We ran r²SCAN on HSE06 geometries on the Os_Ga defect in α-gallium nitride (charge +2, spin 1/2, about Cs symmetry, nucleus: Ga with 4 N at 1.92 to 2.01 Å, 3.19 Å from the atom with the most spin) (remark: the isotropic part lacks core polarization; in a test radical the isotropic part was over 25% off the all-electron value) and found that its isotropic hf interaction constant a of ⁶⁹Ga is -10.8 MHz and its anisotropic part (A∥ − a_iso)/2 of the ⁶⁹Ga hyperfine interaction is -0.41 MHz.
When a parallel bilayer of H-WTe2 on PtS2 sliding from AbC AbA to AbC BcB stacking (sites lettered from the bottom, anions in capitals, strained to a common lattice) is calculated with rev-vdW-DF2 (remark: not checked against measurements; sensitive to the choice of valence shells), the interlayer binding energy (in AbC BcB stacking) is 22.03 meV/Å², the sliding barrier (out of AbC BcB stacking) is 28.60 meV per unit cell, the sliding barrier per area (out of AbC BcB stacking) is 2.637 meV/Å², the sliding barrier (out of AbC AbA stacking) is 14.92 meV per unit cell and the peak interlayer shear stress (out of AbC BcB stacking) is 560 MPa.
When a Hf atom (bonded to 4 N, and to O of the surface) of intact adsorbed Hf(NEtMe)4 on a-SiO2 (4.1 F/nm²) (surface concentration Γ = 0.69 nm⁻²) is calculated with HSE06 ΔSCF on r²SCAN+rVV10 geometries (remark: its lab check passed, but had no case like this; one small patch, and a learned potential made the glass; the surface is metastable, as it has a lower form; its calibration, in a metal, may not carry over; less sure for a transition metal in a compound), the binding energy Eb of the hafnium 4f7/2 level with respect to the vacuum level of the surface without adsorbates (calibrated to one measured line) is 21.25 eV.
We ran optB88-vdW on rev-vdW-DF2 geometries on an ordered monolayer of the carboxylic acid C5H10O2 (R-COOH → RCOO* + H*, R = butyl, H* on a surface anion) on bare tetragonal SrTiO3(001), TiO2-ended (4.95 × 10¹⁴ molecules/cm², 3 per cell) (remark: this kind of calculation missed its lab check; such changes were mostly too negative) and found that its work function change upon coating (vacuum level shift, no band bending) is -0.70 eV.
We ran binary-encounter-Bethe (BEB) theory on G0W0 levels//ωB97X-D3(BJ) on gaseous BBr2(SH) (name: dibromo(sulfanyl)borane) (remark: not checked against measurements) and found that its total cross section for ionization by electron impact at 100 eV is 13.2 Å², its total cross section for ionization by electron impact at 200 eV is 9.88 Å², its total cross section for ionization by electron impact at 500 eV is 5.52 Å² and its total cross section for ionization by electron impact at 1000 eV is 3.28 Å².
We ran DFT (r2SCAN) on Ni at the Rh(111)/3C-SiC(111) coincidence interface with Si-terminated SiC (solute coverage 1 atom per 0.75 nm², 4:3 coincidence cell, 30° rotation, SiC strained 0.7% and 0.7%) (remark: not checked against measurements; an idealized interface, with no sites tried inside the SiC; the conductor would break within itself first) and found that its solute segregation energy to the free Rh fracture surface relative to a substitutional site in bulk Rh (negative if bound) is -0.22 eV.
When Si on Ru's site in amorphous Ru50Zr50 (mean over sites) is calculated with RPBE on r²SCAN geometries (remark: the same calculation in r2SCAN missed its lab check; a learned potential made the glass; sites were chosen for an easy hop of the host's atom), the activation energy offset from ruthenium self-diffusion by vacancy hopping (migration energy difference minus vacancy binding energy) is 0.41 eV.
We ran LAK on r²SCAN geometries on a Ga atom (bonded to 4 O; to 5 O without the defect; 3.10 Å from the defect) at interstitial H (charge -1; as a hydroxyl; nearest metals Ga at 2.4 Å, Ga at 2.7 Å, In at 2.8 Å, In at 3.0 Å and Ga at 3.1 Å) in a-InGaZnO (In:Ga:Zn = 1:4:1) (remark: such values missed their lab check; a learned potential made the glass; metals trap two of the electrons, and in HSE06 such forms are almost never as stable as charge +1) and found that its ⁷¹Ga quadrupolar coupling constant C_Q is 15.3 MHz.
We ran HSE06 (relaxed in HSE06) on interstitial H in non-crystalline Sn-Zn oxide of metal ratio Sn:Zn = 1:1 (155-atom cell, configuration 3, Fermi energy at the conduction band edge, ½H2 reference) (remark: a learned potential made the glass; not checked against measurements) and found that its formation energy E^f[X^q] of the lowest-energy site, q = +1 is -1.09 eV and its formation energy at the most stable site in charge state -1 (hydride only at charge -1) is 1.01 eV.
When the dissociation of adsorbed MoO2Br2 into adsorbed MoOBr2 and O on H-precovered Mo(321) (10.8 H atoms per nm²) (lateral cell area: 1.11 nm²) is calculated with r²SCAN+rVV10//rev-vdW-DF2 (remark: the same calculation in rev-vdW-DF2 missed its lab check on clean surfaces' barriers; it may split as it lands; a ligand has nearly left the adsorbed molecule; further bonds break past the saddle), the ETS − EIS, with the adsorbed reactant as initial state is 0.55 eV.
We ran DD-RSH-CAM on the Rh_Li defect in LiNbO3-type lithium tantalate (remark: less sure for a partly filled d or f shell) and found that its charge-state transition level (3+/2+) referenced to the VBM is 1.93 eV, its charge-state transition level (3+/2+) under the CBM is 4.61 eV, its charge-state transition level (2+/0) referenced to the VBM is 4.39 eV, its charge-state transition level (2+/0) under the CBM is 2.15 eV, its charge-state transition level (0/2-) referenced to the VBM is 5.74 eV and its charge-state transition level (0/2-) under the CBM is 0.80 eV.
When the S_O–S_O center in monoclinic hafnia (No. 14) (charge +1, spin 1/2, on the O site with 3 Hf at a mean 2.08 Å and the O site with 3 Hf at a mean 2.08 Å, about C1 symmetry, nucleus: O with 3 Hf at 2.08 to 2.12 Å, 2.6 Å from the atom with the most spin) is calculated with r²SCAN on HSE06 geometries (remark: this charge is never the stable one; in a test radical the isotropic part was over 25% off the all-electron value), the ¹⁷O A_iso is -17.0 MHz and the electron–nuclear dipolar coupling constant T for ¹⁷O (A∥ = A_iso + 2T) is -7.12 MHz.